DFT results

crystal	space group	system	functional	remark	result	expt.
tetragonal F1 O1 Tb1	P4/nmm	-	GGA-PBEsol	-	computed bandgap energy 0.0 eV	-
hexagonal Ti₂Se (titanium selenide)	P6₃/mmc	biaxially strained by -3.6% in the (0001) plane, cell otherwise fixed	OFR2	-	electronic DOS in a window of about ±0.2 eV centered on the Fermi energy 0.509 states/eV per atom; strain energy E_s 40.84 meV/atom; average in-plane normal stress (+ tensile, − compressive) -10.95 GPa	-
tetragonal C1 Ge2 Pb4 Si1	I4̄2m	-	r²SCAN	-	electronic DOS in a window of about ±0.4 eV centered on the Fermi energy 0.155 states/eV per atom; ω_max(Γ) of the simulation cell 446.4 cm⁻¹; energy relative to the composition-weighted average of CGe₂Si₅ and CGe₂Pb₅ in their I4̄2m forms 158.4 meV/atom	-
hexagonal hafnium diboride	-	under uniaxial strain of -1.5% in the [112̄0] direction	r²SCAN	-	minimum optical phonon frequency ω_min at the Γ point (imaginary modes negative) 442.9 cm⁻¹	-
hexagonal KLaSe₂ (potassium lanthanum selenide)	P6₃/mmc	-	r²SCAN	-	volume per atom 33 Å3/atom	-
GeS2	I-42d	+1.2% biaxial strain in the (110) plane	HSE	-	computed bandgap energy 3.8 eV	unstrained GeS2 (phase not stated): band gap = 3.4 eV
orthorhombic Cs1 F5 Rb1 Sb1	Amm2	-	LDA	doubtful: it includes the strain energy of another functional's geometry	energy relative to the composition-weighted average of Rb₂SbF₅ and Cs₂SbF₅ in their Cmcm forms 6.040 meV/atom	-
trigonal intermetallic YScCu₂Ga₂	P3̄m1	-	r²SCAN	-	electronic DOS in a window of about ±0.2 eV centered on the Fermi energy 0.382 states/eV per atom	-